First-principles data

monoclinic Sn4Ge3C [Cm] was studied in PET-OMAD-S (machine-learned potential) (remark: doubtful: the cell and its end members may not have kept one structure), where its energy of mixing ΔE_mix (reference states: SnGe and SnC, both in space group C2/m) equals 111.8 meV atom⁻¹.
monoclinic Sn2GeC [C2/m] was studied in PET-OMAD-S (machine-learned potential) (remark: doubtful: the cell and its end members may not have kept one structure), where its energy of mixing ΔE_mix (reference states: SnGe and SnC, both in space group C2/m) equals 142.9 meV atom⁻¹.